Computed values

YHfSb (P4/nmm), (001) surface, 8.1 Å film
functional: r2SCAN+rVV10
remark: doubtful: it includes the strain energy of another functional's geometry
surface energy: 1.06 J/m²